Computed values

With r2SCAN+rVV10, we obtain for the (100) face of Pb$_{4}$SnSe$_{2}$Te$_{3}$ [#44] (8.9-Å-thick slab) (remark: doubtful: it includes the strain energy of another functional's geometry) a surface energy of 0.37 J/m².
With r²SCAN, we obtain for the (100) face of Cd$_{4}$FeOSe$_{4}$ [#82] (4.5-Å-thick slab) a surface energy of 0.58 J/m².
With PET-MAD-S 1.6 (machine-learned potential), we obtain for the (100) face of CaAl$_{2}$Se$_{4}$ [#97] (7.4-Å-thick slab) a surface energy of 0.16 J/m².
With GGA-PBEsol, we obtain for the (001) face of D011 NiAl$_{3}$ (4.8-Å-thick slab) a surface energy of 1.32 J/m².
With GGA-PBEsol, we obtain for the (110) surface of La4YCu5 [P4/mmm] (7.5 Å film) (remark: doubtful: the cells may differ in a second way, such as a distortion that only some of them made, so their differences needn't come from the stated change) a surface energy of 0.98 J/m².
Calculations on the (100) face of Fe$_{6}$Ga$_{2}$Al [#12] (5.9-Å-thick slab) with HSE (remark: doubtful: it includes the strain energy of another functional's geometry) yield a surface energy of 1.68 J/m².
With MEAM (force field), we obtain for the (110) surface of PdNi3 [P4/mmm] (5.5 Å film) a surface energy of 1.84 J/m².
Calculations on the (110) face of ordered ZrIn$_{0.5}$Al$_{0.5}$ [#47] (10.0-Å-thick slab) with AM05 yield a surface energy of 1.59 J/m².
Calculations on the (100) face of Zn$_{2}$NI [#62] (9.5-Å-thick slab) with HISS (remark: doubtful: it includes the strain energy of another functional's geometry) yield a surface energy of 0.59 J/m².
Calculations on the (101) face of NbW$_{4}$Mo$_{5}$ [#123] (9.3-Å-thick slab) with PET-MAD-S 1.6 (machine-learned potential) yield a surface energy of 3.54 J/m².
Calculations on the (010) face of Y$_{3}$Cu$_{4}$Zn$_{2}$ [#12] (8.5-Å-thick slab) with HSE (remark: doubtful: it includes the strain energy of another functional's geometry) yield a surface energy of 1.20 J/m².
Calculations on the (010) face of AgCu$_{5}$ [#65] (10.9-Å-thick slab) with HISS (remark: doubtful: it includes the strain energy of another functional's geometry) yield a surface energy of 1.41 J/m².
Calculations on the (10$\bar{1}$0) face of HfN [#194] (10.8-Å-thick slab) with MACE-MPA-0 (machine-learned potential) yield a surface energy of 1.81 J/m².
Calculations on the (10$\bar{1}$0) face of InAl$_{2}$P$_{2}$As [#186] (6.9-Å-thick slab) with HSE yield a surface energy of 0.62 J/m².
Calculations on the (100) surface of Rb2MgCl2Br2 [I4/mmm] (5.0 Å film) with GGA-PBEsol yield a surface energy of 0.18 J/m².
With GGA-PBEsol, we obtain for the (110) face of V$_{5}$Cr$_{4}$ [#139] (12.3-Å-thick slab) a surface energy of 3.06 J/m².
With LDA, we obtain for the (11-20) surface of PtPd [P-6m2] (4.1 Å film) (remark: doubtful: it includes the strain energy of another functional's geometry) a surface energy of 2.54 J/m².
Calculations on the (100) face of In$_{4}$GaTe$_{4}$Se [#44] (8.5-Å-thick slab) with PET-OMAD-S (machine-learned potential) yield a surface energy of 0.34 J/m².
Calculations on the (100) face of ordered Cd$_{0.5}$Zn$_{0.5}$O [#33] (8.8-Å-thick slab) with r²SCAN yield a surface energy of 0.95 J/m².
Calculations on the (100) face of La$_{4}$Ag$_{2}$O [#139] (12.4-Å-thick slab) with WC (remark: doubtful: it includes the strain energy of another functional's geometry) yield a surface energy of 1.04 J/m².
Calculations on the (11-20) surface of Ga3Al2P3Sb2 [R3m] (4.0 Å film) with HSE (remark: doubtful: it includes the strain energy of another functional's geometry) yield a surface energy of 0.48 J/m².
With r²SCAN, we obtain for the (110) face of Zr$_{8}$N$_{2}$O$_{3}$ [#12] (16.4-Å-thick slab) a surface energy of 2.07 J/m².
Calculations on the (110) surface of ZrCu2In [Fm-3m] (9.0 Å film) with HSE (remark: doubtful: it includes the strain energy of another functional's geometry) yield a surface energy of 1.60 J/m².
With r2SCAN+SOC, we obtain for the (010) surface of CaLaAgSe3 [P21/m] (8.3 Å film) (remark: doubtful: it includes the strain energy of another functional's geometry) a surface energy of 0.55 J/m².